Simulation summary

formula  case  method  remark  intrinsic-atomic-orbital (IAO) charge of Ge (ground state) [e]
pseudomorphic Si0.5Ge0.5 on Si(001)  Ge atom (bonded to 4 Si at 2.40 to 2.60 Å; 3.6 Å from the defect's centre; 0.9 Å into the Si0.5Ge0.5 from the interface) at a Si vacancy (charge -2; 3.5 Å into the Si0.5Ge0.5 from the interface) in a stack  hybrid DFT (HSE06)  one small model of the interface  -0.17